Within RPBE, a (110)-oriented surface of cubic ScRu2Sn (Fm-3m) is found to have an adsorption energy of N by RPBE of -1.33 eV. monoclinic InNbO3 (P21/c) was studied in r²SCAN+rVV10, where its shear modulus equals 42 GPa and its Young's modulus equals 104 GPa. The (100) surface of Mn2Co3Al (Cmmm) was studied in r²SCAN, where its surface energy equals 2.42 J/m2. Li on Mg's site in Mg3CdS4 (Pmn21) was studied in r²SCAN, against HSE06's band edges, where its dopant acceptor level above the valence-band top equals 1.06 eV. Within r²SCAN, the (001) surface of Ca2GdTaO6 (P21/c) (remark: from the mean of two faces 1.0 eV apart; about 0.8 eV more on a face of like energy) is found to have a semilocal electron affinity of 1.08 eV and a semilocal ionisation energy of 5.37 eV. Within r²SCAN, rhombohedral ScGa(BO3)2 (R-3) is found to have a volume of 9.3 Å³/atom. Within r²SCAN, a (112)-oriented surface of orthorhombic NaYSnO4 (Pnma) is found to have an adsorption energy of whole H2 in r2SCAN of -0.22 eV. Within r²SCAN, monoclinic CaY2ThC5 (P2/m) is found to have a shear modulus of 49 GPa and a Young's modulus of 125 GPa. Within r²SCAN, a (111)-oriented surface of orthorhombic LaNiGa2 (Cmcm) (spin polarization neglected) is found to have a surface energy of 1.23 J/m2. Sr2NF (Pnma) was studied in r²SCAN, where its volume equals 18.7 Å³/atom. Within HSE, Au8WTcSb6F48 (P-1) is found to have a calculated band gap of 1.38 eV. Within r²SCAN+U, scaled to measurement, Li2CaZrF8 (I-4) (ion: Mn2+) is found to have an energy of Mn²⁺'s emission from r2SCAN+U of 2.50 eV. Within r²SCAN, trigonal TaSbO4F2 (P32) is found to have a shear modulus of 57 GPa and a Young's modulus of 116 GPa. Within r²SCAN, a (10-17)-oriented surface of rhombohedral Zr3Pt2N2 (R-3m) is found to have a work function of 3.31 eV. Mn5Co6Si (Immm) was studied in r²SCAN, where its shear modulus equals 129 GPa and its Young's modulus equals 322 GPa. Within r²SCAN, a (110)-oriented surface of orthorhombic LaCoSn2 (Cmcm) is found to have a work function of 3.33 eV. Within r²SCAN+rVV10, rhombohedral MgSn2Te4 (R-3m) is found to have a density of 6.02 g/cm³, an energy above competing phases of 34 meV/atom, a cohesive energy of 3.12 eV/atom and a states at Fermi level of 0.38 per eV per atom. tetragonal Bi2O3 (P42/nmc) was studied in r²SCAN, where its calculated least direct gap equals 2.05 eV. In experiments on Bi2O3 (β, tetragonal, P-421c), the band gap is 2.58 eV. Within r²SCAN, rhombohedral La2Ni2S (R-3m) (remark: the magnetic order is undecided) is found to have a net moment of 0.00 μB/atom. Within r²SCAN, a neutral V_{O} center in hexagonal BiAl(BO3)2 (P63/m) (O-rich growth conditions) is found to have a defect formation energy of 6.08 eV. Within r²SCAN+rVV10, monoclinic PbBi2CdMn4Al2O16 (Pm) is found to have a shear modulus of 52 GPa and a Young's modulus of 135 GPa. O3-NaScO2 was studied in a fit to the RPA's screening (on r²SCAN's bands), where its inverse range of the screening equals 1.40 Å⁻¹. trigonal CuZn2InO4 (P-3m1) was studied in HSE, where its calculated band gap equals 1.77 eV. monoclinic ZnV7O17 (C2) was studied in r²SCAN+U, where its energy of formation equals -2.31 eV/atom.